Calculations on silicon-site phosphorus (next to 4 Ge) in Si4Ge3Sn [Pmm2] (+4.5% biaxial strain in the (010) plane (cubic {110}), 25% P substitution) with PBEsol yield a lattice parameter along the a axis of 4.187 Å, a length of lattice vector b of 7.789 Å, a cell length c of 5.907 Å, a ⟨d⟩ from the doped site to its 4 NNs of 2.482 Å and a ΔV/V (per-atom volumes) of -1.019 %.

Calculations on a (110)-oriented Al2Ru3Ti surface [P4/mmm] (t_film = 8.5 Å) with HSE06 yield a density of states within about 0.2 eV of the Fermi energy of 0.368 states/eV per atom.